First-principles data

r²SCAN gives an O atom (bonded to 1 In and 3 Zn; 3.96 Å from the defect) at interstitial H (charge -1; as H on metal; nearest metals In at 1.8 Å, In at 1.9 Å, Zn at 2.6 Å, Ga at 2.8 Å and In at 3.4 Å) in amorphous InGaZnO4 of low density (5.24 g/cm³) (remark: not checked against measurements; a learned potential made the glass; usually not the lowest form at this charge; includes a lasting rearrangement of the glass; without the cell's charged background, about 0.2 eV higher per unit of positive charge; with the core hole its sign may differ) an O 1s binding energy shift in the initial-state approximation, relative to the O mean in the pristine film of 0.01 eV and an O 1s BE shift (initial state only, same atom, defective minus pristine) of -0.32 eV.